m-HfO2 (-101) slab in vacuum (P21/c, 16 cation layers), bare / r2SCAN+rVV10 (remark: not checked against measurements; the k-mesh can miss a band edge) / ionisation energy (mean of both faces) 6.89 eV / electron affinity (mean of both faces) 2.40 eV / calculated band gap (counting any surface states) 4.5 eV